First-principles data

compound	case	theory	remark	result
clean (0001) facet of Ru	reaction Ru(tmm)(CO)3 → Ru(tmm)(CO)2* + CO* (Ru(tmm)(CO)3 = tricarbonyl(trimethylenemethane)ruthenium) at a full inhibitor layer of butyltrihydroxysilane (bound by Si(nBu)(OH)3 → SiC4H11O3* + ½ H2; 5.1 per nm²), 1.57 nm² cell, gas at 10 Pa	transition-state theory on r2SCAN+rVV10	not checked against measurements; a structure isn't fully relaxed; from a constrained structure, not a true saddle; the final products' energy is unknown; the inhibitors move aside, over an unknown barrier; with estimated vibrations	log10 of the net turnover frequency in s⁻¹ at 150 °C, neglecting competing reactions -63.5; log10 of the net turnover frequency in s⁻¹ at 250 °C, neglecting competing reactions -51.6; log10 of the net turnover frequency in s⁻¹ at 350 °C, neglecting competing reactions -43.5
bare (100) face of TiN	reaction Ru(acac)2(CO)2 → C12H13O6Ru* + H* (by C-H scission, with the H going to the surface's N; Ru(acac)2(CO)2 = bis(acetylacetonato)dicarbonylruthenium) at a full inhibitor layer of bis(dimethylamino)dimethylsilane (bound by SiMe2(NMe2)2 → SiC4H12N* + C2H6N*; 1.1 per nm²), less one molecule per cell,, 1.78 nm² cell, gas at 10 Pa	transition-state theory on optB88-vdW//r2SCAN+rVV10	not checked against measurements; the product can fall back, so it assumes a further step that takes 1 s; with estimated vibrations	log10 of the net turnover frequency in s⁻¹ at 150 °C, neglecting competing reactions -13.2; log10 of the net turnover frequency in s⁻¹ at 250 °C, neglecting competing reactions -10.8; log10 of the net turnover frequency in s⁻¹ at 350 °C, neglecting competing reactions -9.1
amorphous HfO2 with 6.7 OH per nm²	reaction Hf(NEtMe)4 → HfC12H32N4(H)* (in which the surface's O-H bond parts, with what it took from the surface in brackets; Hf(NEtMe)4 = tetrakis(ethylmethylamido)hafnium) at a full inhibitor layer of butanethiol (bound by BuSH + OH* → C4H9S* + H2O; 3.3 per nm²), less one molecule per cell,, 1.19 nm² cell, gas at 10 Pa	transition-state theory on ωB97M-V//r2SCAN+rVV10	not checked against measurements; from a constrained structure, not a true saddle; one patch of a glass that a learned potential made; the product can fall back, so it assumes a further step that takes 1 s; with estimated vibrations	log10 of the net turnover frequency in s⁻¹ at 150 °C, neglecting competing reactions 3.7; log10 of the net turnover frequency in s⁻¹ at 250 °C, neglecting competing reactions -0.4; log10 of the net turnover frequency in s⁻¹ at 350 °C, neglecting competing reactions -3.2
W(110), with half a layer of O in threefold hollows (2×1)	reaction MoCl5 → MoCl4* + Cl* at a full inhibitor layer of (dimethylamino)trimethylsilane (bound by SiMe3(NMe2) → SiC3H9* + C2H6N*; 1.2 per nm²), less one molecule per cell,, 1.70 nm² cell, gas at 10 Pa	transition-state theory on rev-vdW-DF2//r2SCAN+rVV10	not checked against measurements; from a constrained structure, not a true saddle; other bonds change too; the product can fall back, so it assumes a further step that takes 1 s; with estimated vibrations	log10 of the net turnover frequency in s⁻¹ at 250 °C, neglecting competing reactions 4.1; log10 of the net turnover frequency in s⁻¹ at 400 °C, neglecting competing reactions 3.9; log10 of the net turnover frequency in s⁻¹ at 550 °C, neglecting competing reactions 3.4
clean (110) facet of Mo	reaction [C5H7O2]* + Ru(tmm)(CO)3 → [C5H7O2]Ru(tmm)(CO)2* + CO (Ru(tmm)(CO)3 = tricarbonyl(trimethylenemethane)ruthenium) at a full inhibitor layer of acetylacetone (enol) (bound by Hacac → C5H7O2* + ½ H2; 3.3 per nm²), less one molecule per cell,, 1.54 nm² cell, gas at 10 Pa	transition-state theory on optB88-vdW//r2SCAN+rVV10	not checked against measurements; from a constrained structure, not a true saddle; the constraint may raise the top; with estimated vibrations	log10 of the net turnover frequency in s⁻¹ at 150 °C, neglecting competing reactions -10.3; log10 of the net turnover frequency in s⁻¹ at 250 °C, neglecting competing reactions -8.9; log10 of the net turnover frequency in s⁻¹ at 350 °C, neglecting competing reactions -7.9
clean (111) facet of Cu	reaction Hf(NMe2)4 → Hf(NMe2)3* + NMe2* (Hf(NMe2)4 = tetrakis(dimethylamido)hafnium) at a full inhibitor layer of butanoic acid (bound by nPrCOOH → C4H7O2* + ½ H2; 6.1 per nm²), 1.48 nm² cell, gas at 10 Pa	transition-state theory on optB88-vdW//r2SCAN+rVV10	not checked against measurements; a lower path may exist; a structure isn't fully relaxed; from a constrained structure, not a true saddle; the final products' energy is unknown; the inhibitors move aside, over an unknown barrier; with estimated vibrations	log10 of the net turnover frequency in s⁻¹ at 150 °C, neglecting competing reactions -71.2; log10 of the net turnover frequency in s⁻¹ at 250 °C, neglecting competing reactions -58.6; log10 of the net turnover frequency in s⁻¹ at 350 °C, neglecting competing reactions -50.1
methyl-functionalized amorphous SiO$_{2}$ (model of SiOCH) with 2.8 Si-CH$_{3}$/nm² and 1.4 OH/nm²	reaction O-H* + Ni(dmap)2 → O-Ni(dmap)* + Hdmap (Ni(dmap)2 = bis(1-dimethylamino-2-propoxo)nickel) at a full inhibitor layer of (dimethylamino)trimethylsilane (bound by SiMe3(NMe2) + H* → SiC3H9* + C2H7N; 0.7 per nm²), 1.45 nm² cell, gas at 10 Pa	transition-state theory on r2SCAN+rVV10	not checked against measurements; an unconfirmed saddle; one patch of a glass that a learned potential made; the slab may have a lower form; with estimated vibrations	log10 of the net turnover frequency in s⁻¹ at 150 °C, neglecting competing reactions -4.4; log10 of the net turnover frequency in s⁻¹ at 250 °C, neglecting competing reactions -2.5; log10 of the net turnover frequency in s⁻¹ at 350 °C, neglecting competing reactions -1.2
hydroxylated (0001) face of hexagonal La$_{2}$O$_{3}$ at an areal OH density of 10.0 nm⁻²	reaction [C6H6N]* + MoCl5 → Cl* + [C6H6N]MoCl4 at a full inhibitor layer of aniline (bound by aniline + OH* → C6H6N* + H2O; 3.3 per nm²), less one molecule per cell,, 1.20 nm² cell, gas at 10 Pa	transition-state theory on HSE06-D3(BJ)//r2SCAN+rVV10	not checked against measurements; in the adsorbed product the ligand only bridges to the surface; its electronic state is in doubt; the adsorbed precursor is ionized, so this holds only at about one per cell; the slab has a lower form; the surface has many forms, and lower ones may exist; with estimated vibrations	log10 of the net turnover frequency in s⁻¹ at 250 °C, neglecting competing reactions 4.1; log10 of the net turnover frequency in s⁻¹ at 400 °C, neglecting competing reactions 4.1; log10 of the net turnover frequency in s⁻¹ at 550 °C, neglecting competing reactions 4.0